DFT results

pristine copper (111) substrate, surface Cu atom (bonded to 2 H and 9 Cu; 0.1 Å above the adsorbate-free surface's top heavy atom) beside the adsorbed product of the step H2 → H* + H* (H2 dissociates at a bond to H), adsorbed at an areal density of 1.14/nm² by PBEsol ΔSCF on r2SCAN+rVV10 geometries (remark: the product may have lower forms) -> Fermi-referenced Cu 2p3/2 XPS binding energy calibrated to a single measured peak 932.90 eV, copper 2p3/2 core-electron binding energy shift (ΔCEBE) from the same level in the substrate 0.09 eV